Computed values

formula & symmetry & case & method & remark & result & experiment \\
\hline
Ca4TiSiO8 & Cmmm & - & rigid-ion Morse (force field) & - & lowest ω_opt(Γ) (< 0 if imaginary) -61.67 1/cm & - \\
C2H6Cl5TaTe & Cmc21 & - & rVV10 & without LO-TO splitting & maximum zone-center phonon frequency (no LO-TO splitting) 3099 1/cm & - \\
rhombohedral HfNbMoS6 & R3 & - & LDA & not the ground state; doubtful & volume per atom 17.9 A^3/atom & - \\
trigonal BaLuO6I & P312 & - & SevenNet-0 (machine-learned potential) & - & lowest ω_opt(Γ) (< 0 if imaginary) 72.74 1/cm & - \\
Mo3Ni5 & Pmm2 & - & HSE06 & - & volume per atom 12.3 A^3/atom & - \\
orthorhombic TaCo2 & Cmmm & - & r2SCAN & - & mass per unit volume 13.30 g/cc; average nearest-neighbor distance 2.517 angstrom; lattice parameter a 3.660 angstrom; b lattice parameter 11.41 angstrom; lattice parameter c 3.575 angstrom; average distance from the Co site to its 12 nearest neighbors 2.591 angstrom & TaCo2 (α, MgZn2 type, P63/mmc): density 12.73 g/cm³ (X-ray density, X-ray diffraction) \\
Mg3SnSi2O8 & C2/m & +1% biaxial strain in the (100) plane & HSE06 & - & lattice parameter a 11.62 angstrom; b lattice parameter 5.885 angstrom; lattice parameter c 5.001 angstrom; mass per unit volume 3.663 g/cc; average nearest-neighbor distance 1.785 angstrom; smallest first-neighbour distance of oxygen 1.627 angstrom & - \\
Sn3Pb6Si5 & R3m & - & revTPSS & doubtful: it includes the strain energy of another functional's geometry & enthalpy of formation 0.43 eV per atom & - \\
NbS2 & - & sheet, +2% uniaxial strain in its plane, at right angles to a shortest lattice vector & GFN1-xTB (tight binding) & without LO-TO splitting & maximum zone-center phonon frequency (no LO-TO splitting) 351 1/cm & - \\
tetragonal ordered Mg1.5Cd0.5SnO3 & P4mm & - & vdW-DF2 & - & calculated energy band gap 0.00 eV & - \\
monoclinic Fe2V2O7 & C2/c & - & r2SCAN & - & density of states within about 0.4 eV of the Fermi energy 0.375 states/eV per atom; electron spin polarization in an energy window around E_F -99.86 %; largest atomic spin magnetic moment 3.641 μ_B & - \\
rhombohedral calcium fluosilicate & R-3 & +2% [0001] uniaxial strain, lateral dimensions fixed & PBEsol & - & photon energy at which the absorption coefficient reaches 10 μm⁻¹ 8.800 eV; reflectivity R(λ = 589 nm) 2.687 %; real refractive index (589 nm) 1.392; optical constant k at λ = 589 nm 0.000; real refractive index (193 nm) 1.479; optical constant k at λ = 193 nm 0.000 & - \\
monoclinic PtCu2Al4 & C2/m & in the CoCu2Al4 lattice & PBEsol & - & calculated energy band gap 0.00 eV & - \\
monoclinic Mg8TiSi3Se16 & Pm & - & r2SCAN & - & hole conductivity effective mass (directional harmonic mean) 0.780 m_0 & - \\
trigonal Ta2HfS2Se4 & P3m1 & - & r2SCAN+D3(BJ) & - & volume per atom 22.7 A^3/atom & - \\
tetragonal calcium metastannate & I4/mcm & - & HSE06 & - & enthalpy of formation -2.28 eV per atom & - \\
tetragonal CoCuAs & P4/nmm & - & PBEsol & - & density of states within about 0.2 eV of the Fermi energy 0.788 states/eV per atom; electron spin polarization in an energy window around E_F 9.27 %; c11 209.9 GPa; c12 108.0 GPa; c13 128.9 GPa; c33 286.6 GPa & - \\
trigonal Fe2Co & P-3m1 & -2.4% (0001) biaxial strain & WC & - & atomic orbital magnetic moment (most magnetic element) 0.061 μ_B & - \\
tetragonal Hf2ZrGeO8 & I-42m & - & PBEsol & - & mass per unit volume 8.386 g/cc; average nearest-neighbor distance 1.937 angstrom; lattice parameter a 4.973 angstrom; lattice parameter c 10.39 angstrom & - \\
trigonal CdNi2Br6 & P-31m & - & r2SCAN+rVV10+SOC & - & largest atomic spin magnetic moment 1.518 μ_B; magnitude of the largest atomic orbital magnetic moment 0.070 μ_B & - \\
tetragonal SrIrGe3 & I4mm & +1.5% [110] uniaxial strain, lateral dimensions fixed & MACE-MPA-0 (machine-learned potential) & - & ΔE vs. the undeformed cell 1.661 meV/atom; uniaxial stress σ (positive in tension) 1.678 GPa & - \\
tetragonal SrPdAgAsSb & P4/nmm & - & r2SCAN & - & volume per atom 23.1 A^3/atom & - \\
tetragonal antimonyl bromide & P4/nmm & - & mTASK & - & photon energy at which the absorption coefficient reaches 10 μm⁻¹ 4.066 eV; reflectivity R(λ = 589 nm) 17.61 %; real refractive index (589 nm) 2.446; optical constant k at λ = 589 nm 0.000; real refractive index (193 nm) 2.681; optical constant k at λ = 193 nm 1.927 & - \\
trigonal SnPbMg2Se2Te2 & P3m1 & -2% (0001) biaxial strain & WC & - & calculated min. direct gap 1.567 eV & - \\